| compound | symmetry | functional | enthalpy of formation [eV/atom] |
|---|---|---|---|
| hexagonal LiLaI2 (lithium lanthanum iodide) | P-6m2 | r²SCAN+rVV10 | -1.3 |
| ScAsPo | P4/nmm | r²SCAN+rVV10 | -0.9 |
| cubic InPo | Fm-3m | r²SCAN+rVV10 | -0.2 |
| monoclinic CsIn3Al2Te8 (cesium indium aluminum telluride) | C2/m | r²SCAN+rVV10 | -0.6 |
| tetragonal Mg2Rh4TlGe (magnesium rhodium thallium germanide) | P4/mmm | DFT (r2SCAN) | -0.5 |
| RbKPdP2 | Cmcm | DFT (r2SCAN) | -0.6 |
| tetragonal ZrAu2 intermetallic | I4/mmm | DFT (r2SCAN) | -0.6 |
| hexagonal SrInON | P6_3mc | DFT (r2SCAN) | -1.4 |